Calculated properties

DFT (PBEsol) predicts that CsRb3Se2 (P-4m2) has a hole mass (harmonic mean over directions) of 2.003 m_e, a shear modulus (Hill average) of 6.39 GPa, a Young's modulus (Hill average) of 16.79 GPa, an elastic constant C11 of 23.29 GPa and an elastic constant C12 of 12.11 GPa.

r2SCAN meta-GGA gives As2Bi4S3Se (Cm, No. 8) a hole mass (harmonic mean over directions) of 0.321 m_e, a highest zone-centre vibration of the computed cell of 285.2 cm⁻¹ and an energy of mixing from Bi2AsS2 and Bi2AsSe2 in the C2/m structure of 4.167 meV/atom.

r2SCAN meta-GGA predicts that Al3As3Ga2Sb2 (Imm2, No. 44) has a hole mass (harmonic mean over directions) of 0.188 m_e.

HSE06 hybrid DFT gives CaPbCdO2Cl2 (Cm) (remark: doubtful) a hole mass (harmonic mean over directions) of 1.038 m_e.

AM05 predicts that Cd2GeO4 (I-42m) has a hole mass (harmonic mean over directions) of 2.148 m_e, a shear modulus (Hill average) of 14.18 GPa, a Young's modulus (Hill average) of 39.38 GPa, an elastic constant C11 of 98.94 GPa and an elastic constant C12 of 68.54 GPa.

r²SCAN+D4 predicts that AlCl5Cs2 (I4mm, No. 107) (remark: doubtful) has a hole mass (harmonic mean over directions) of 2.905 m_e.

DFT-LDA gives Cl4In2Zn (C2/m, No. 12) a hole mass (harmonic mean over directions) of 1.020 m_e, a shear modulus (Hill average) of 14.76 GPa, a Young's modulus (Hill average) of 38.56 GPa and a Poisson's ratio (Hill average) of 0.306.

SG4 predicts that GeO8SnSr4 (C2/m, No. 12) (remark: doubtful) has a hole mass (harmonic mean over directions) of 1.401 m_e.

r2SCAN meta-GGA predicts that CdMg2Se4Zn (P-4m2, No. 115) has a hole mass (harmonic mean over directions) of 0.437 m_e.

r2SCAN meta-GGA gives K2CuIrH6 (P-3m1) (remark: doubtful) a hole mass (harmonic mean over directions) of 2.051 m_e.

r²SCAN+rVV10 gives CNNaO (R3m, No. 160) (under 5 GPa) a hole mass (harmonic mean over directions) of 1.909 m_e.

r2SCAN meta-GGA gives AlBGa2N4 (P-42m, No. 111) a hole mass (harmonic mean over directions) of 0.601 m_e, a shear modulus (Hill average) of 151.0 GPa, a Young's modulus (Hill average) of 372.8 GPa, an elastic constant C11 of 374.1 GPa and an elastic constant C12 of 162.4 GPa.

DFT (PBEsol) gives CuInSe4Si (I-4, No. 82) a hole mass (harmonic mean over directions) of 0.311 m_e, a shear modulus (Hill average) of 19.72 GPa, a Young's modulus (Hill average) of 50.46 GPa, an elastic constant C11 of 58.07 GPa and an elastic constant C12 of 21.06 GPa.

r²SCAN+rVV10 predicts that AsIn2Ni4SbTi4 (I-4, No. 82) has a hole mass (harmonic mean over directions) of 0.887 m_e.

DFT (PBEsol) predicts that B2CdO6Ti (R-3, No. 148) has a hole mass (harmonic mean over directions) of 1.083 m_e, a shear modulus (Hill average) of 65.75 GPa, a Young's modulus (Hill average) of 172.1 GPa, an elastic constant C11 of 324.5 GPa and an elastic constant C12 of 120.8 GPa.

r²SCAN+D3(BJ) gives Ca3Zn3S5Se (P3m1) a hole mass (harmonic mean over directions) of 0.475 m_e.